[DFT (r2SCAN)] C11b PdTi2, manganese at the palladium position, 1 in 9: density of states within about 0.4 eV of the Fermi level = 0.723 states/eV per atom
[rev-vdW-DF2] Al4In2Te5Se (space group No. 8): volume = 31.8 Å³/atom